Calculated properties

TaNb3W4 (Pmmm) by DFT-r2SCAN → 44 component of the elastic stiffness tensor in Voigt notation 101 GPa, 55 component of the elastic stiffness tensor in Voigt notation 60.8 GPa, 66 component of the elastic stiffness tensor in Voigt notation 60.5 GPa
Sb3Te2Se2 (C2/m) by r2SCAN+rVV10 → 46 component of the elastic stiffness tensor in Voigt notation -2.2 GPa
Ni2MgO4 (Cm) by r2SCAN+U → 11 component of the elastic stiffness tensor in Voigt notation 294 GPa, 12 component of the elastic stiffness tensor in Voigt notation 139 GPa, 13 component of the elastic stiffness tensor in Voigt notation 111 GPa, 22 component of the elastic stiffness tensor in Voigt notation 278 GPa, 23 component of the elastic stiffness tensor in Voigt notation 116 GPa, 33 component of the elastic stiffness tensor in Voigt notation 312 GPa
Ti2Ba3O7 (Fmm2) by DFT-r2SCAN → 44 component of the elastic stiffness tensor in Voigt notation 53.4 GPa, 55 component of the elastic stiffness tensor in Voigt notation 27.5 GPa, 66 component of the elastic stiffness tensor in Voigt notation 53.9 GPa
SnCa3F2 (Cmcm) by DFT-r2SCAN → 11 component of the elastic stiffness tensor in Voigt notation 74.9 GPa, 12 component of the elastic stiffness tensor in Voigt notation 28.5 GPa, 13 component of the elastic stiffness tensor in Voigt notation 29.7 GPa, 22 component of the elastic stiffness tensor in Voigt notation 64.8 GPa, 23 component of the elastic stiffness tensor in Voigt notation 30.1 GPa, 33 component of the elastic stiffness tensor in Voigt notation 98.0 GPa
Pt4MnLa2Si3 (P-4m2) by DFT-r2SCAN → 11 component of the elastic stiffness tensor in Voigt notation 222 GPa, 12 component of the elastic stiffness tensor in Voigt notation 82.7 GPa, 13 component of the elastic stiffness tensor in Voigt notation 119 GPa, 33 component of the elastic stiffness tensor in Voigt notation 204 GPa, 44 component of the elastic stiffness tensor in Voigt notation 62.2 GPa, 66 component of the elastic stiffness tensor in Voigt notation 21.4 GPa
Y4PTeSe2 (P2/m) by r2SCAN+rVV10 → 44 component of the elastic stiffness tensor in Voigt notation 65.2 GPa, 55 component of the elastic stiffness tensor in Voigt notation 61.0 GPa, 66 component of the elastic stiffness tensor in Voigt notation 50.0 GPa, 15 component of the elastic stiffness tensor in Voigt notation -21.8 GPa, 25 component of the elastic stiffness tensor in Voigt notation 23.8 GPa, 35 component of the elastic stiffness tensor in Voigt notation 1.9 GPa
Ca2Al2O5 (Ima2) by DFT-r2SCAN → 44 component of the elastic stiffness tensor in Voigt notation 73.5 GPa, 55 component of the elastic stiffness tensor in Voigt notation 97.3 GPa, 66 component of the elastic stiffness tensor in Voigt notation 108 GPa